We ran HSE06 on r²SCAN geometries on an In atom (bonded to 5 O; 2.77 Å from the defect) at interstitial H (charge +1; as a hydroxyl; nearest metals Ga at 2.7 Å, In at 2.8 Å, In at 2.8 Å, In at 2.8 Å and Zn at 2.9 Å) in In-Ga-Zn oxide (amorphous, 3:1:2 metal atomic ratio) (remark: such values missed their lab check, which had only other elements; a learned potential made the glass; includes a lasting rearrangement of the glass) and found that its nuclear quadrupole interaction constant C_Q(¹¹⁵In) is 151 MHz.
When an In atom (bonded to 5 O; 2.50 Å from the defect) at an O vacancy (charge 0; the missing O was bonded to 3 In; nearest metals In at 1.3 Å, In at 1.9 Å, In at 2.5 Å, In at 3.6 Å and In at 3.6 Å) in In-Ga-Zn oxide (amorphous, 10:1:1 metal atomic ratio) is calculated with LAK on r²SCAN geometries (remark: such values missed their lab check, which had only other elements; a learned potential made the glass; includes a lasting rearrangement of the glass), the nuclear quadrupole interaction constant C_Q(¹¹⁵In) is -353 MHz.
We ran HSE06 on r²SCAN geometries on an In atom (bonded to 6 O; 3.07 Å from the defect) at an O vacancy holding two H (charge +2; as one H on metal and a hydroxyl; the missing O was bonded to 2 In and 2 Ga; nearest metals Ga at 1.8 Å, In at 2.0 Å, Ga at 2.4 Å, In at 2.6 Å and In at 3.7 Å) in amorphous InGaZnO4 (cooled at 270 K/ps) (remark: such values missed their lab check, which had only other elements; a learned potential made the glass) and found that its nuclear quadrupole interaction constant C_Q(¹¹⁵In) is 250 MHz.
When an In atom (bonded to 5 O at 2.05 to 2.19 Å) in amorphous In-Ga-Zn oxide (In:Ga:Zn = 4:2:3) (defect-free, quenched sample 5) is calculated with HSE06 on r²SCAN geometries (remark: such values missed their lab check, which had only other elements; a learned potential made the glass), the nuclear quadrupole interaction constant C_Q(¹¹⁵In) is 198 MHz.
When an In atom (bonded to 6 O; 3.69 Å from the defect) at interstitial H (charge -1; as H on metal; nearest metals Ga at 1.6 Å, In at 2.1 Å, Ga at 2.9 Å, Ga at 3.3 Å and Ga at 3.7 Å) in amorphous In-Ga-Zn oxide (In:Ga:Zn = 2:1:1) is calculated with LAK on r²SCAN geometries (remark: such values missed their lab check, which had only other elements; a learned potential made the glass; usually not the lowest form at this charge; includes a lasting rearrangement of the glass; the sign means little, as η is near 1), the nuclear quadrupole interaction constant C_Q(¹¹⁵In) is 72 MHz.
When an In atom (bonded to 6 O; 3.28 Å from the defect) at interstitial H (charge -1; as H on metal; nearest metals In at 1.8 Å, In at 2.6 Å, In at 2.7 Å, In at 3.0 Å and In at 3.1 Å) in amorphous oxide of In and Zn in the atomic ratio 5:1 is calculated with LAK on r²SCAN geometries (remark: such values missed their lab check, which had only other elements; a learned potential made the glass; usually not the lowest form at this charge), the nuclear quadrupole interaction constant C_Q(¹¹⁵In) is 338 MHz.
When an In atom (bonded to 5 O at 2.05 to 2.29 Å) in In-Ga-Zn oxide (amorphous, 1:2:1 metal atomic ratio) (defect-free quenched configuration #4) is calculated with r²SCAN with semicore states (remark: such values missed their lab check, which had only other elements; a learned potential made the glass), the nuclear quadrupole interaction constant C_Q(¹¹⁵In) is 136 MHz.
When an In atom (bonded to 5 O; 3.98 Å from the defect) at an O vacancy (charge 0; the missing O was bonded to 1 Ga and 2 Zn; nearest metals Ga at 1.6 Å, Zn at 1.7 Å, Zn at 1.7 Å, Zn at 3.0 Å and Zn at 3.2 Å) in In-Ga-Zn oxide (amorphous, 5:1:3 metal atomic ratio) is calculated with HSE06 on r²SCAN geometries (remark: such values missed their lab check, which had only other elements; a learned potential made the glass), the nuclear quadrupole interaction constant C_Q(¹¹⁵In) is -221 MHz.
When an In atom (bonded to 6 O at 2.04 to 2.40 Å) in In-Ga-Zn oxide (amorphous, 3:1:1 metal atomic ratio) (defect-free quenched configuration #3) is calculated with HSE06 on r²SCAN geometries (remark: such values missed their lab check, which had only other elements; a learned potential made the glass), the nuclear quadrupole interaction constant C_Q(¹¹⁵In) is 300 MHz.
We ran r2SCAN meta-GGA on an In atom (bonded to 6 O; 2.18 Å from the defect) at an O vacancy (charge +2; the missing O was bonded to 3 In; nearest metals In at 2.2 Å, In at 2.3 Å, In at 2.3 Å, In at 3.6 Å and In at 3.6 Å) in amorphous oxide of In and Ga in the atomic ratio 3:1 (remark: such values missed their lab check, which had only other elements; a learned potential made the glass) and found that its nuclear quadrupole interaction constant C_Q(¹¹⁵In) is 107 MHz and its EFG asymmetry parameter η is 0.40.
When an In atom (bonded to 6 O; 3.21 Å from the defect) at interstitial H (charge +1; as a hydroxyl; nearest metals In at 2.5 Å, Zn at 2.5 Å, Zn at 2.5 Å, Zn at 2.7 Å and In at 2.8 Å) in In-Ga-Zn oxide (amorphous, 1:1:4 metal atomic ratio) is calculated with LAK on r²SCAN geometries (remark: such values missed their lab check, which had only other elements; a learned potential made the glass; includes a lasting rearrangement of the glass), the nuclear quadrupole interaction constant C_Q(¹¹⁵In) is 148 MHz.
We ran HSE06 on r²SCAN geometries on an In atom (bonded to 5 O; 3.82 Å from the defect) at interstitial H (charge -1; as H on metal; nearest metals In at 1.8 Å, In at 2.0 Å, In at 2.8 Å, In at 3.2 Å and In at 3.3 Å) in non-crystalline In2O3 (remark: such values missed their lab check, which had only other elements; a learned potential made the glass; usually not the lowest form at this charge) and found that its nuclear quadrupole interaction constant C_Q(¹¹⁵In) is 358 MHz.
When an In atom (bonded to 5 O; to 4 O without the defect; 3.97 Å from the defect) at an O vacancy (charge +2; the missing O was bonded to 2 In and 2 Ga; nearest metals Ga at 2.2 Å, In at 2.3 Å, In at 2.5 Å, Ga at 2.8 Å and Zn at 3.3 Å) in amorphous In-Ga-Zn oxide (In:Ga:Zn = 4:1:1) is calculated with HSE06 on r²SCAN geometries (remark: such values missed their lab check, which had only other elements; a learned potential made the glass; includes a lasting rearrangement of the glass), the nuclear quadrupole interaction constant C_Q(¹¹⁵In) is -394 MHz.
We ran r2SCAN meta-GGA on an In atom (bonded to 5 O and 1 H; to 6 O without the defect; 2.28 Å from the defect) at an O vacancy holding one H (charge +1; as H on metal; the missing O was bonded to 2 In, 1 Ga and 1 Zn; nearest metals In at 2.1 Å, In at 2.3 Å, Ga at 2.3 Å, Zn at 3.0 Å and Zn at 3.4 Å) in In-Ga-Zn oxide (amorphous, 2:1:3 metal atomic ratio) (remark: such values missed their lab check, which had only other elements; a learned potential made the glass; the sign means little, as η is near 1) and found that its nuclear quadrupole interaction constant C_Q(¹¹⁵In) is -265 MHz and its EFG asymmetry parameter η is 0.96.
When an In atom (bonded to 6 O; 3.43 Å from the defect) at interstitial H (charge -1; as a hydroxyl; nearest metals In at 2.7 Å, In at 2.7 Å, In at 2.9 Å, In at 3.1 Å and Zn at 3.1 Å) in amorphous In-Zn oxide (In:Zn = 1:1) is calculated with r2SCAN meta-GGA (remark: such values missed their lab check, which had only other elements; a learned potential made the glass; it may ionize in a larger cell; metals trap two of the electrons, and in HSE06 such forms are almost never as stable as charge +1; includes a lasting rearrangement of the glass), the nuclear quadrupole interaction constant C_Q(¹¹⁵In) is 151 MHz and the EFG asymmetry parameter η is 0.83.